Computed values

formula; space group; case; method; calculated E_g^dir [eV]
ordered NaTa0.5Nb0.5O3; Imm2; -; AM05; 2.082
C18H16Cl2N4Pd; P-1; at 0.5 GPa; HSE06+D3; 4.235